r2SCAN predicts that Sr2ZrRuO6 (I4/m) has a volume of 13.0 Å³ per atom.
PBEsol gives HgZn3S2Te2 (P3m1) (-2% biaxial strain in the (0001) plane) an energy relative to the unstrained cell of 7.172 meV/atom and a mean in-plane stress, positive in tension of -2.238 GPa.